Computed values

Q: What does r²SCAN+rVV10 give for monolayer NbOBr2 in the NbOI2 structure (relaxed from an initially polar configuration at a biaxial strain of +2%) (remark: this method missed its lab check)?
A: The polar displacement of the metals along the metal-oxygen chain axis is 0.178 Å.